DFT results

[PBEsol] Rb2PbCd2Se4 (C2/m), at 2 GPa: 50th-percentile optical transition energy = 4.303 eV
[r2SCAN] CaIn2Bi (P4/mmm): atomic volume = 28.1 Å³/atom
[MACE-MPA-0 (machine-learned potential)] W2Co4CuNi (P4/nmm, tetragonal) (remark: without LO-TO splitting): highest phonon wavenumber at q = 0 (without LO–TO splitting) = 249 cm-1
[r2SCAN] LaTiNO2 (Pmma, orthorhombic): hole eff. mass (directional harmonic avg.) = 0.497 m0
[LDA] C11H8BrN3O (P-1, triclinic), at 2 GPa (remark: doubtful): CBM effective mass = 2.48 m0
[optB88-vdW] Y3ScGeBiSe2 (Pm): enthalpy of formation = -1.44 eV/atom
[PBEsol] CrPt6Au (P4/mmm), spins ferromagnetic: enthalpy of formation = -0.11 eV/atom
[mBEEF] IrSiP (Pmn2_1, orthorhombic), (010)-plane biaxial strain: +1.5%, cell clamped out of plane: strain energy = 9.460 meV/atom, mean in-plane normal stress in the tension-positive convention = 6.704 GPa